First-principles data

crystal & symmetry & case & functional & result \\
\hline
TiCuGeSi & P4/nmm & (100) surface, 3.6 Å film & r2SCAN+rVV10 & surface energy per unit area 1.69 J/m² \\
SrRhNiGa2 & I-4m2 & - & r2SCAN & a-axis lattice constant 4.157 Å; c-axis lattice parameter 10.79 Å; ρ 6.923 g/cm^3; mean distance to the closest neighbouring atom 2.592 Å; minimum nearest-neighbour distance 2.419 Å \\
tetragonal CuTaTi & P4/nmm & neutral Ti vacancy, supercell of 24 atoms & PBEsol & electronic DOS in a window of about ±0.4 eV centered on the Fermi energy 0.907 states/eV per atom \\
monoclinic strontium metavanadate & C2/m & - & r2SCAN & avg. distance from V to its 5 NNs 1.845 Å \\
tetragonal SnSrBa$_{2}$O & P4/mmm & - & MACE-MPA-0 (machine-learned potential) & enthalpy of formation -1.47 eV/atom \\
rhombohedral Zn$_{2}$AgBa & R3m & - & PET-OMAD-S (machine-learned potential) & enthalpy of formation -0.17 eV/atom \\
trigonal Sr$_{3}$SSe$_{2}$ & P$\bar{3}$m1 & - & PET-OMat-S+D3(BJ) (machine-learned potential) & incompressibility 46 GPa \\
BaSbAsO6 & P312 & (11-20) surface, 5.1 Å film & r2SCAN & calculated direct band gap 3.358 eV \\